Calculated properties

CoTi3 (space group No. 221) was studied in GGA-PBE (remark: doubtful: the cell and its end members may not have kept one structure), where its enthalpy of mixing ΔH_mix with respect to pure Fm-3m titanium and Fm-3m cobalt equals -46.99 meV per atom.